Within r2SCAN, the chromium uranium selenide Cr4USe8 in No. 166 is found to have a number of electrons in occupied 3d states per Cr atom of 4.7, an occupied Cr 3d band center relative to the Fermi level of -2.18 eV, a number of electrons in occupied 6d states per U atom of 2.3, a number of electrons in occupied 5f states per U atom of 3.0, an occupied U 5f band center relative to the Fermi level of -0.77 eV and a number of electrons in occupied 4p states per Se atom of 4.5.

Y2Al3Sn in Pmm2 was studied in r2SCAN, where its number of electrons in occupied 5p states per Sn atom equals 3.0 and its occupied Sn 5p band center relative to the Fermi level equals -3.19 eV.

the magnesium ruthenium tin germanide Mg2Ru2SnGe in No. 99 was studied in r2SCAN, where its number of electrons in occupied 4d states per Ru atom equals 7.7, its occupied Ru 4d band center relative to the Fermi level equals -1.93 eV, its number of electrons in occupied 5s states per Sn atom equals 1.5, its occupied Sn 5s band center relative to the Fermi level equals -7.66 eV, its number of electrons in occupied 5p states per Sn atom equals 3.2 and its occupied Sn 5p band center relative to the Fermi level equals -2.84 eV.

ZrPdGa in Pnma was studied in r2SCAN, where its number of electrons in occupied 4p states per Ga atom equals 2.4 and its occupied Ga 4p band center relative to the Fermi level equals -3.02 eV.